Calculated properties

Compound, Space group, Case, Method, Result
NiAgAsCl, "R3m, #160", ε_biax = +0.75% in the (0001) plane, vdW-DF-cx, "density of states within about 0.2 eV of the Fermi level 0.696 states/eV per atom; mean Fermi velocity 2.717 10⁵ m/s; energy relative to the unstrained cell 0.812 meV/atom; mean in-plane stress, positive in tension 0.722 GPa"
ordered Ge₀.₃₇₅Si₀.₆₂₅, "Cmm2, #35", uniaxially strained by -0.8% along [010], DFT (r2SCAN), lowest optical phonon at the zone centre (negative if imaginary) 98.97 cm⁻¹
Pt₂Hf₂S₇Se, "Cm, #8", -, DFT (PBE), hole mass (harmonic mean over directions) 1.144 m_e
CrSiTe₃, -, "atomically thin sheet, under an in-plane biaxial strain of +3%", DFT (LDA), largest spin moment on one atom 3.589 μB